| Formula | Case | Theory | Remark | −E<sub>form</sub> per atom of the adsorbed cluster, relative to isolated adatoms (positive = stable) [eV] | Single-atom removal energy, referenced to an isolated adatom on the surface [eV] | Energy per metal atom referenced to the bulk phase of the metal [eV] | Binding energy per atom relative to free atoms (positive = bound) [eV] |
|---|---|---|---|---|---|---|---|
| a 2-atom Pd cluster on monolayer WSe2 | lowest form found, unreacted with the surface | DFT-PBEsol | the same calculation in r2SCAN+rVV10 missed its lab check | 0.06 | 0.11 | 2.00 | 2.45 |